gaseous Hf(NMe2)3(OMe)⁺, doublet, cation of: tris(dimethylamido)(methoxo)hafnium by ωB97X-D3(BJ) => max Hirshfeld ρ_spin (one NMe2 ligand) 0.91, methoxido ligand spin population from Hirshfeld analysis 0.00